With DFT-PBE, we obtain for a (10-10) film of CrGeTe2 (about 11 Å thick (on the ordered crystal's own axes), with Se for the outermost Te) (remark: doubtful: the cell may not be fully relaxed) a mean distance to the nearest neighbour of 2.768 Å, a height between the outermost atoms of 9.220 Å and a distance from a replaced site to the nearest atom of the rest of the film of 2.691 Å.
Calculations on a (010)-oriented Fe3Ni2 surface (Fmmm, No. 69) (7.5 Å film) with DFT-PBEsol yield a mean distance to the nearest neighbour of 2.392 Å, a distance between the film's outermost nuclei of 5.702 Å and a shortest distance between two atoms of 2.363 Å.
With DFT-PBEsol, we obtain for a (100)-oriented LaTeF surface (P4/nmm, No. 129) (6.4 Å film) a mean distance to the nearest neighbour of 2.720 Å, a distance between the film's outermost nuclei of 6.113 Å and a shortest distance between two atoms of 2.351 Å.
Calculations on the (100) surface of TaNb3N4 (Imm2) (7.4 Å film) with DFT-PBEsol yield a mean distance to the nearest neighbour of 2.091 Å, a distance between the film's outermost nuclei of 5.876 Å and a shortest distance between two atoms of 1.991 Å.
With DFT-PBEsol, we obtain for a film with its surfaces parallel to the (001) planes of Fe2CoO3 (about 13 Å thick, with Sn for the outermost Fe) a mean distance to the nearest neighbour of 2.071 Å, a height between the outermost atoms of 11.65 Å and a distance from a replaced site to the nearest atom of the rest of the film of 2.272 Å.
With DFT-PBE, we obtain for a (010)-oriented AuCuSn8 surface (C222, No. 21) (17.6 Å film) a mean distance to the nearest neighbour of 2.797 Å, a distance between the film's outermost nuclei of 14.52 Å and a shortest distance between two atoms of 2.726 Å.
Calculations on the (100) surface of Cu2Sb-type MnAlGe (P4/nmm) (9.6 Å film) with DFT-PBEsol yield a mean distance to the nearest neighbour of 2.476 Å, a distance between the film's outermost nuclei of 8.019 Å and a shortest distance between two atoms of 2.433 Å.
With DFT-PBEsol, we obtain for the (010) surface of PdNi3 (P21/m) (3.6 Å film) a mean distance to the nearest neighbour of 2.373 Å, a distance between the film's outermost nuclei of 1.990 Å and a shortest distance between two atoms of 2.321 Å.
Calculations on a film with its surfaces parallel to the (100) planes of Tl2PbSnTe4 (about 7 Å thick ({0001} on the underlying hexagonal axes), with Rb for the outermost Tl) with DFT-PBEsol yield a mean distance to the nearest neighbour of 3.098 Å, a height between the outermost atoms of 7.510 Å and a distance from a replaced site to the nearest atom of the rest of the film of 3.365 Å.
Calculations on a (11-20)-oriented gallium selenide surface (P63/mmc, No. 194) (3.8 Å film) with DFT-PBE yield a mean distance to the nearest neighbour of 2.641 Å, a distance between the film's outermost nuclei of 2.345 Å and a shortest distance between two atoms of 2.641 Å.
With DFT-PBEsol, we obtain for the (100) surface of ZrVP (Pnma) (6.6 Å film) a mean distance to the nearest neighbour of 2.473 Å, a distance between the film's outermost nuclei of 6.168 Å and a shortest distance between two atoms of 2.372 Å.
Calculations on a (111)-oriented Mg3Lu surface (Pm-3m, No. 221) (13.0 Å film) with DFT (LDA) yield a mean distance to the nearest neighbour of 3.153 Å, a distance between the film's outermost nuclei of 10.38 Å and a shortest distance between two atoms of 3.112 Å.